Computed values

When Au5InP (P4/mmm) is calculated with r²SCAN, the density is 14.53 g/cm³, the mean distance to the nearest neighbour is 2.710 Å, the lattice constant a is 4.296 Å, the lattice constant c is 7.002 Å and the mean distance from the Au site to its first shell of neighbours is 2.830 Å.